When monoclinic SnSi5C3Ge3 (space group Cm, no. 8) is calculated with LAK, the D(E) averaged from about 0.4 eV below to about 0.4 eV above EF is 0.191 states/eV per atom. When tetragonal AgH2N (space group I-4, no. 82) (external pressure of 2 GPa) is calculated with DFT (r2SCAN), the D(E) averaged from about 0.4 eV below to about 0.4 eV above EF is 0.026 states/eV per atom. When orthorhombic ordered Si3.5Ge1.5C2 (space group Imm2, no. 44) (biaxial ε∥ = +1.5%, (001) plane) is calculated with DFT-PBEsol, the D(E) averaged from about 0.4 eV below to about 0.4 eV above EF is 0.149 states/eV per atom, the strain energy per atom is 4.295 meV atom⁻¹ and the average of the two in-plane principal stresses (tension taken as positive) is 3.215 GPa. We ran DFT-PBEsol on tetragonal CoPtSi4 (space group I4_1/amd, no. 141) and found that its D(E) averaged from about 0.4 eV below to about 0.4 eV above EF is 0.207 states/eV per atom. When nickel indium sulfide thiospinel is calculated with DFT-PBEsol, the D(E) averaged from about 0.4 eV below to about 0.4 eV above EF is 0.663 states/eV per atom, the degree of spin polarisation around EF is -26.07 % and the largest atomic spin magnetic moment is 0.724 μ_B. We ran DFT-PBEsol on tetragonal TiNb5CN5 (space group P4mm, no. 99) and found that its D(E) averaged from about 0.4 eV below to about 0.4 eV above EF is 0.473 states/eV per atom. We ran GFN1-xTB (tight binding) on trigonal B2NP (space group P3m1, no. 156) and found that its D(E) averaged from about 0.4 eV below to about 0.4 eV above EF is 0.202 states/eV per atom. When tetragonal Co2ZnSn (space group P4/mmm, no. 123) (NM calculation) is calculated with DFT-PBEsol, the D(E) averaged from about 0.4 eV below to about 0.4 eV above EF is 0.706 states/eV per atom and the E − E(FM start) is 1.94 meV per Co atom.